* bare monoclinic HfO2(-111), F atom (in F3S; bonded to S, and to Hf of the surface; F-S 1.82 Å, F-surface Hf 2.25 Å) of reacted SF4 (split into F3S (on Hf and O) and F (on Hf)), coverage 0.76 per nm²: PBEsol ΔSCF on r2SCAN+rVV10 geometries (remark: its lab check passed, but had no case like this; other products may be lower) core-level F 1s binding energy (from the vacuum level of the adsorbate-free surface, calibrated to one measured line) 691.10 eV